First-principles data

Task: estimate the r2SCAN+rVV10 result for In_5 cluster on monolayer MoS2 (lowest flat-lying form) (remark: the program warned about an electronic state).
Answer: shortest In-In distance in the cluster 2.96 Å, shortest adsorbate–S(surface) distance 2.79 Å, sum of the Bader charges of the cluster atoms 1.14 e, net Hirshfeld spin moment of the cluster 0.3 Bohr magnetons and cluster adhesion energy referenced to the unrelaxed gas-phase cluster in its supported shape (positive means bound) 2.47 eV

Q: What does DFT-PBEsol give for In4Rh2Sc5 (Pbam) (r2SCAN structure, axes c < a < b)?
A: The Sharvin conductance per unit area through the (111) plane is 0.408 ×10¹⁵ S/m².

Task: estimate the r2SCAN+rVV10 result for 1,3-dimethylimidazol-2-ylidene adsorbed on bare Ru(0001) slab (1.01 nm² cell).
Answer: dipole moment change per cell upon adsorption (positive end outward = positive) 0.85 e Å, ΔΦ_ads -1.55 eV, zero-point energy correction to the adsorption energy -0.02 eV and entropy of adsorption in the harmonic approximation at 250 °C and 1 bar -219 J/(mol K)

Task: estimate the ωB97X-D3(BJ) result for the transition state of the gas-phase silylation Ir(acac)(cod) + Si2H6 → Ir(SiH3)(cod) + SiH3OC(CH3)(CHC(CH3)(O)) (singlet path, step 1 of 2; acac: acetylacetonate, cod: 1,5-cyclooctadiene).
Answer: Ir–O separation for the bond that undergoes scission in the reaction 2.07 Å, Mayer bond index of the Ir-O bond that the reaction cleaves 0.80, length of the silicon–silicon bond that breaks during the reaction 2.39 Å, Mayer bond order of the silicon–silicon bond that breaks during the reaction 0.88, Ir–Si distance (bond formed in the reaction) 2.77 Å and Mayer bond order of the Ir–Si bond formed in the reaction 0.29

Q: What does PBE0-D3(BJ) on r2SCAN+rVV10 geometries give for the reaction Hf-O + HF → Hf-F + H-O of one molecule with one Hf-O bond in glassy HfAl2O5 (at one 2.12 Å bond picked for a low transition state, with the attacked Hf bonded to 6 O, and the leaving O to 2 Al and 1 Hf at angles of 100° and 106° to the bond) (remark: the same calculation in r2SCAN+rVV10 missed its lab check on reaction energies; a learned potential made the glass; the search is unsure in glasses with a metal; the molecule falls apart with no barrier; the attacked bond doesn't fully break)?
A: The overall reaction energy from the free gas molecule and guest-free glass to the product (negative if downhill) is -0.52 eV.

Task: estimate the r2SCAN+rVV10 result for the reaction MoOCl4 → MoOCl3* + Cl* (opening one of the surface's Si-O bonds) on a-SiO2 (4.1 Si-CH3/nm²) (1.45 nm² cell) (remark: one patch of a glass that a learned potential made; the slab may have a lower form).
Answer: Mo–O separation at the saddle point for the bond that forms 1.91 Å, Cl–Si separation at the saddle point for the bond that forms 2.12 Å, Mo–Cl separation at the saddle point for the bond that breaks 2.76 Å, O–Si separation at the saddle point for the bond that breaks 2.38 Å and lower bound on the imaginary frequency of the transition state 25 cm⁻¹

Task: estimate the PBEsol on rescaled r2SCAN geometries (VASP) result for interstitial Li at the quadruple Shockley stacking fault (4,4) on (0001) in carborundum (P6_3mc) (4H polytype, Zhdanov numbers counted towards the Si face, charge +1) (remark: not checked against measurements; uncertain by about 0.01 eV from the potential step across the fault).
Answer: ΔE_seg (most stable site in or adjacent to the polar fault vs. the side where the guest is lower in energy, < 0 if bound) 0.063 eV

Task: estimate the LDA on r2SCAN+rVV10 geometries result for a polar o-phase (Pca21) HfO2 (001) film with 4 layers of metal ions and vacuum on both sides (polar axis c, with 2 × (O replaced by 2 F) on each face per 26 Å² cell, faces named by its polarization as cut) (remark: not checked against measurements).
Answer: E(parent bulk) − E(monoclinic P21/c bulk) 48.6 meV per cation

Q: What does HSE06 on r2SCAN+rVV10 geometries give for α-PbO2-type TiO2 with 1 Ba for Ti and 2 Ta for Ti in 8 formula units (lowest arrangement found, stress-free) (remark: the same calculation in r2SCAN+rVV10 missed its lab check; the rutile cell is probably only metastable; the rutile cell is partly reconstructed; the α-PbO2-type cell is partly reconstructed; these methods wrongly put other TiO2 phases below rutile; the α-PbO2-type cell's phonons weren't tested)?
A: The energy relative to rutile is -48.8 meV per formula unit.

Task: estimate the r2SCAN+rVV10 result for one Cr atom on a free-standing octahedral (1T) SnS2 monolayer missing one S atom from its upper face (where it lands from below) (remark: this method missed its lab check).
Answer: height above the mid-plane of the sheet -2.03 Å

Task: estimate the r2SCAN+rVV10 on rev-vdW-DF2 geometries result for an ordered monolayer of the thiol C12H23F3S (R-SH → RS* + ½ H2, R = 12,12,12-trifluorododecyl) on unmodified molybdenum (110) (remark: not checked against measurements; a small difference, which magnifies errors).
Answer: differential reaction energy per molecule from 3.58 to 4.09 molecules/nm² (negative = favorable) -3.6 eV and differential reaction energy per molecule from 4.09 to 4.77 molecules/nm² (negative = favorable) -3.7 eV

Task: estimate the PBE0-D3(BJ) result for the gas-phase reaction Al(CH2CHCH2)(CH3)2 → Al(CH3)2 + CH2CHCH2 (remark: not checked against measurements).
Answer: heat of reaction, ΔH, at 298 K 275.4 kJ/mol and ΔS_rxn (298 K, 1 bar) 171 J/(mol K)

Q: What does HSE06 + transition-state theory with r2SCAN prefactors give for O vacancy in a-InGaZnO4 (168-atom sample no. 7) (remark: a learned potential made the glass; not checked against measurements; corrected for the glass's own relaxation)?
A: The log10 of the defect diffusivity in cm²/s, charge +2, 100 °C is -20.5, the log10 of the defect diffusivity in cm²/s, charge +2, 200 °C is -16.3, the log10 of the defect diffusivity in cm²/s, charge +2, 300 °C is -13.5 and the log10 of the defect diffusivity in cm²/s, charge +2, 400 °C is -11.6.

Task: estimate the DFT-r2SCAN result for L12 LiAl3 (remark: not checked against measurements).
Answer: PDOS_Li-s(EF)/ΣPDOS(EF) 2 %, Li p-state weight in the summed PDOS at EF 2 %, PDOS_Al-s(EF)/ΣPDOS(EF) 23 %, Al p-state weight in the summed PDOS at EF 70 % and Al d contribution to the projected density of states at the Fermi level 3 %

Task: estimate the HSE06 on r2SCAN geometries result for a Zn atom (bonded to 3 O and 1 H; to 4 O without the defect; 1.90 Å from the defect) at an O vacancy holding one H (charge +1; as H on metal; the missing O was bonded to 4 Zn; nearest metals Zn at 1.8 Å, Zn at 1.9 Å, Zn at 1.9 Å, Zn at 2.7 Å and Ga at 3.8 Å) in a-GaZnO (Ga:Zn = 1:5) (remark: such values missed their lab check; a learned potential made the glass).
Answer: QCC C_Q for Zn-67 -23.9 MHz

Q: What does scalar-relativistic Hartree-Fock give for an isolated pair of neutral Tc and Sn atoms (lowest electronic state found, relative to the separate atoms) (remark: not checked against measurements)?
A: The pair potential V(r) at r = 0.8 Å is 606.7 eV, the pair potential V(r) at r = 0.9 Å is 376.8 eV, the pair potential V(r) at r = 1 Å is 245.0 eV, the pair potential V(r) at r = 1.1 Å is 163.7 eV, the pair potential V(r) at r = 1.2 Å is 110.6 eV and the pair potential V(r) at r = 1.3 Å is 75.38 eV.